First-principles data

We ran HSEsol on K4S5 [Cm] and found that its net moment is 0.0 μB/atom.